Simulation summary

We ran AM05 on a v_Nb× center in TiNbSi4 (space group Amm2, orthorhombic) (30 atoms per supercell) and found that its density of states N(E) averaged over approximately EF ± 0.4 eV is 0.307 states/eV per atom.
We ran r²SCAN on a Ti_Mo center (6-fold site) in Nb3Mo3Al2C4 (space group P-3m1, trigonal) (doped with 11.1% titanium) and found that its density of states N(E) averaged over approximately EF ± 0.4 eV is 0.405 states/eV per atom.
We ran r²SCAN on a Zr_Ti center in TiNbC2 (space group R-3m, rhombohedral) (site fraction 1/7) and found that its density of states N(E) averaged over approximately EF ± 0.4 eV is 0.302 states/eV per atom.
When ZrHg3 (space group Pm-3m, cubic) is calculated with PBEsol (remark: doubtful), the density of states N(E) averaged over approximately EF ± 0.4 eV is 0.729 states/eV per atom.
We ran PBEsol on Nb3Sb (space group P42/mmc, tetragonal) (-1.6% biaxial strain in the (001) plane) (remark: doubtful) and found that its density of states N(E) averaged over approximately EF ± 0.4 eV is 0.560 states/eV per atom.
When a v_C× center in WMoCSi (space group P3m1, trigonal) (36 atoms per supercell) is calculated with vdW-DF-cx, the density of states N(E) averaged over approximately EF ± 0.4 eV is 0.504 states/eV per atom.
We ran PBEsol on an Au_Os center in B2 TiOs (site fraction 1/16) and found that its density of states N(E) averaged over approximately EF ± 0.4 eV is 0.345 states/eV per atom.
When ScRu (space group R-3m, rhombohedral) is calculated with PBE, the density of states N(E) averaged over approximately EF ± 0.4 eV is 0.888 states/eV per atom, the isotropically averaged Drude plasma energy is 7.340 eV, the intraband plasma frequency ωp (E ∥ ab) is 7.332 eV, the ωp ∥ c is 7.357 eV, the mean ρ0 × λ over crystal directions is 6.313 10⁻¹⁶ Ω m² and the basal-plane resistivity scaling figure of merit (ρ0λ) is 6.333 10⁻¹⁶ Ω m².
We ran PBEsol on Ta4NbVC2N4 (space group P3m1, trigonal) and found that its density of states N(E) averaged over approximately EF ± 0.4 eV is 0.421 states/eV per atom.
When a Ge_Bi center in K2AgBiSb2 (space group P-4m2, tetragonal) (site fraction 1/4) is calculated with PBEsol, the density of states N(E) averaged over approximately EF ± 0.4 eV is 0.223 states/eV per atom.
When TiCr3Fe4S8 (space group P-3m1, trigonal) is calculated with RPBE (remark: not the ground state; doubtful), the density of states N(E) averaged over approximately EF ± 0.4 eV is 0.673 states/eV per atom and the maximum spin magnetic moment on a single atom is 2.994 μB.
When TiTaSi2 (space group P-6m2, hexagonal) is calculated with PBEsol, the density of states N(E) averaged over approximately EF ± 0.4 eV is 0.497 states/eV per atom.
We ran PBEsol on a v_Si× center (9-fold site) in HfReSi (space group P31m, trigonal) (27 atoms per supercell) and found that its density of states N(E) averaged over approximately EF ± 0.4 eV is 0.462 states/eV per atom.
We ran optB88-vdW on ZrTiNb (space group P-6m2, hexagonal) and found that its density of states N(E) averaged over approximately EF ± 0.4 eV is 1.458 states/eV per atom.
When ThAu2Al2 (space group P4/nmm, tetragonal) is calculated with r²SCAN+D3(BJ)-ATM, the density of states N(E) averaged over approximately EF ± 0.4 eV is 0.374 states/eV per atom.
When Mg4PbP2As2 (space group P4/mmm, tetragonal) is calculated with r²SCAN (remark: doubtful), the density of states N(E) averaged over approximately EF ± 0.4 eV is 0.458 states/eV per atom.
We ran r²SCAN on Zr2AlC MAX phase (space group P63/mmc) and found that its density of states N(E) averaged over approximately EF ± 0.4 eV is 0.352 states/eV per atom.
When Mo substituting for Ti in TiTaSi4 (space group C2) (1 in 5) is calculated with r²SCAN+SOC, the density of states N(E) averaged over approximately EF ± 0.4 eV is 0.382 states/eV per atom.
We ran LDA on a W_Zr center (site 2 of 2) in HfZr2TiN4 (space group P2/m, monoclinic) (with 25% tungsten, at +1.2% equibiaxial strain parallel to the (001) plane ({0001} in the hexagonal setting)) and found that its density of states N(E) averaged over approximately EF ± 0.4 eV is 0.385 states/eV per atom.
When a Nb_Co× center in cubic Laves phase NbCo2 (24 atoms per supercell) is calculated with LDA, the density of states N(E) averaged over approximately EF ± 0.4 eV is 1.451 states/eV per atom and the maximum spin magnetic moment on a single atom is 0.003 μB.
We ran PBE on a W_Hf center in HfZrCN (space group R3m, rhombohedral) (site fraction 1/7) and found that its density of states N(E) averaged over approximately EF ± 0.4 eV is 0.236 states/eV per atom.
We ran PBE on a neutral P vacancy (next to 6 Ti) in TiWCP (space group P-6m2) (32-atom cell) and found that its density of states N(E) averaged over approximately EF ± 0.4 eV is 0.456 states/eV per atom.
We ran PBEsol on TaInSe2 (space group P3m1, trigonal) and found that its density of states N(E) averaged over approximately EF ± 0.4 eV is 0.409 states/eV per atom.
When TiPdNi2Si4 (space group Pm, monoclinic) is calculated with WC, the density of states N(E) averaged over approximately EF ± 0.4 eV is 0.549 states/eV per atom.